First-principles data

α-quartz SiO2(0001) with 9.7 geminal silanols per nm², recoil ejection of OH from the surface, kick along the outward normal to the group OH as a whole, which has 1 O-Si bond to the surface and whose O lies 0.01 Å below the highest atom, 1.44 nm² cell at 0 K, one trajectory after a recoil of 8.136 eV by r2SCAN molecular dynamics -> magnetic moment within the OH's atomic spheres (at 5.76 fs) 0.00 μB, magnetic moment within the OH's atomic spheres (at 12.32 fs) 0.00 μB, magnetic moment within the OH's atomic spheres (at 20.32 fs) 0.00 μB, magnetic moment within the OH's atomic spheres (at 29.32 fs) 0.50 μB, magnetic moment within the OH's atomic spheres (at 42.82 fs) 0.64 μB, magnetic moment within the OH's atomic spheres (at 57.82 fs) 0.66 μB
hydroxylated α-Al2O3(0001), with 15.3 bridging OH per nm², recoil ejection of OH from the surface, kick along the outward normal to the group OH as a whole, which has 2 O-Al bonds to the surface and whose O lies 0.86 Å below the highest atom, 1.37 nm² cell at 0 K, one trajectory after a recoil of 8.56 eV by r2SCAN molecular dynamics (remark: the fragment may still share charge with the slab where its flight was stopped) -> magnetic moment within the OH's atomic spheres (at 5.57 fs) 0.00 μB, magnetic moment within the OH's atomic spheres (at 11.6 fs) 0.00 μB, magnetic moment within the OH's atomic spheres (at 17.11 fs) 0.00 μB, magnetic moment within the OH's atomic spheres (at 24.38 fs) 0.00 μB, magnetic moment within the OH's atomic spheres (at 32.21 fs) 0.00 μB, magnetic moment within the OH's atomic spheres (at 39.7 fs) 0.00 μB